Computed values

Li(100) (Im-3m)/NdTe(100) (Fm-3m) interface by r²SCAN+rVV10 => W<sub>sep</sub> 0.667 J m⁻², smallest cross-interface atomic separation 2.64 angstrom, contact potential -0.159 eV
Fm-3m Pt(110) on Cmcm YSi(010) by r²SCAN+rVV10 => W<sub>sep</sub> 4.97 J m⁻², smallest cross-interface atomic separation 2.34 angstrom, contact potential 2.94 eV
I4/mmm Pt2Si(100) on Fddd TiSi2(111) by r²SCAN+rVV10 => W<sub>sep</sub> 2.99 J m⁻², smallest cross-interface atomic separation 2.33 angstrom, contact potential 0.740 eV
BaO<sub>2</sub>(110) (I4/mmm)/NiSi<sub>3</sub>P<sub>4</sub>(100) (I-42m) interface, fit 2 by r²SCAN+rVV10 => W<sub>sep</sub> 0.0586 J m⁻², smallest cross-interface atomic separation 3.23 angstrom, potential step due to the interface dipole -1.60 eV
Cs<sub>2</sub>PtC<sub>2</sub>(11-20) (P-3m1)/Nb<sub>2</sub>O<sub>5</sub>(111) (C2/c) interface by r²SCAN+rVV10 => W<sub>sep</sub> 0.727 J m⁻², smallest cross-interface atomic separation 2.46 angstrom, potential step due to the interface dipole -2.24 eV
Pnma MoO3(100) on R-3m YOF(0001) by r²SCAN+rVV10 => W<sub>sep</sub> 0.172 J m⁻², smallest cross-interface atomic separation 2.49 angstrom, potential step due to the interface dipole 8.87e-06 eV
Si<sub>2</sub>N<sub>2</sub>O(110) (Cmc2<sub>1</sub>)/BeO(0001)A (P6<sub>3</sub>mc) interface, fit 2 by r²SCAN+rVV10 => W<sub>sep</sub> 2.40 J m⁻², smallest cross-interface atomic separation 1.63 angstrom, potential step due to the interface dipole 3.47 eV
MgB<sub>2</sub>(0001) (P6/mmm)/ZrO<sub>2</sub>(100) (Pca2<sub>1</sub>) interface by r²SCAN+rVV10 (remark: this method failed a lab check: work of separation) => W<sub>sep</sub> 1.63 J m⁻²
IrO<sub>2</sub>(110) (P4<sub>2</sub>/mnm)/SnF<sub>4</sub>(001) (I4/mmm) interface by r²SCAN+rVV10 (remark: this method failed a lab check: work of separation) => W<sub>sep</sub> 0.436 J m⁻²
Mg<sub>4</sub>Ta<sub>2</sub>O<sub>9</sub>(0001) (P-3c1)/AlSb(111)A (F-43m) interface, fit 2 by r²SCAN+rVV10 => W<sub>sep</sub> 1.13 J m⁻², smallest cross-interface atomic separation 1.91 angstrom, potential step due to the interface dipole -2.65 eV
NbRh<sub>3</sub>(110) (Pm-3m)/La<sub>2</sub>Zr<sub>2</sub>O<sub>7</sub>(110) (Fd-3m) interface by r²SCAN+rVV10 (remark: this method failed a lab check: work of separation) => W<sub>sep</sub> 1.63 J m⁻²
MoC(11-20) (P-6m2)/CaPtF<sub>6</sub>(01-12) (R-3) interface by r²SCAN+rVV10 (remark: this method failed a lab check: work of separation) => W<sub>sep</sub> 2.32 J m⁻²
ZrO<sub>2</sub>(100) (P4<sub>2</sub>/nmc)/CaGeN<sub>2</sub>(100) (I-42d) interface by r²SCAN+rVV10 => W<sub>sep</sub> 2.13 J m⁻², smallest cross-interface atomic separation 2.12 angstrom, potential step due to the interface dipole -0.551 eV
Nb<sub>2</sub>GaC(0001) (P6<sub>3</sub>/mmc)/Cu(111) (Fm-3m) interface by r²SCAN+rVV10 => W<sub>sep</sub> 4.39 J m⁻², smallest cross-interface atomic separation 2.51 angstrom, contact potential -0.0353 eV
P4/nmm CuMnAs(001) on Pnma InSbS3(001) by r²SCAN+rVV10 (remark: this method failed a lab check: work of separation) => W<sub>sep</sub> 1.27 J m⁻²
Pm-3m Cu3Au(111) on Fm-3m Cu(111) by r²SCAN+rVV10 => W<sub>sep</sub> 3.05 J m⁻², smallest cross-interface atomic separation 2.35 angstrom, contact potential 0.0569 eV